Computed values

Formula & Space group & Functional & Result \\
\hline
Sr₃Ag₈ & Immm & r²SCAN & avg. Bader charge (Sr) 1.41 e; avg. Bader charge (Ag) -0.53 e \\
MgV₄O₈ & Pm & HSE06 & calculated bandgap 1.4 eV \\
Mg₂Zr₃TiC₂ & P3m1 & r²SCAN & E_f -0.5 eV atom⁻¹ \\
Zr₂AgZn & P4/mmm & r²SCAN & average QTAIM atomic volume of Zr 16.9 Å³; average QTAIM atomic volume of Ag 22.9 Å³; average QTAIM atomic volume of Zn 19.6 Å³ \\
NaO2 & Pbca & r²SCAN & μ_0M 0.31 T \\
Y2CuZn5 & Cmcm & r²SCAN & interband contribution to ε_2 at 0.5 eV 107; interband contribution to ε_2 at 0.75 eV 76; interband contribution to ε_2 at 1 eV 52; interband contribution to ε_2 at 1.25 eV 37; interband contribution to ε_2 at 1.5 eV 21; interband contribution to ε_2 at 2 eV 11 \\
CrSnSe₂ & P2₁/m & r2SCAN+rVV10 & atomic volume 23 Å3/atom \\
EuPt2H6 & P4/mmm & r²SCAN & Eu 5d PDOS per atom integrated over occupied states 1.6; DOS-weighted average of E − E_F over occupied Eu 5d states -4.99 eV; Eu 4f PDOS per atom integrated over occupied states 6.8; DOS-weighted average of E − E_F over occupied Eu 4f states -0.24 eV; Pt 5d PDOS per atom integrated over occupied states 8.9; DOS-weighted average of E − E_F over occupied Pt 5d states -3.88 eV \\